We ran rev-vdW-DF2//r²SCAN+rVV10 on the reaction Al* + F* + C2H6(g) → Al(C2H5)* + HF(g) at a top Al atom (originally bonded to 3 O and 3 F) on α-Al2O3(0001) slab with a fluorinated surface holding 15.3 F per nm² (lateral cell area of 1.37 nm²) (remark: not checked against measurements) and found that its energy change on ligand uptake is 3.11 eV. We ran HSE06-D3(BJ)//r²SCAN+rVV10 on the reaction Zr(OCH3)* + F* + CH3OH(g) → Zr(OCH3)2* + HF(g) at a top Zr atom (originally bonded to 6 F) on (100) surface of β-ZrF4 (lateral cell area of 1.54 nm²) (remark: not checked against measurements; a state may be metastable) and found that its energy change on ligand uptake is 0.27 eV.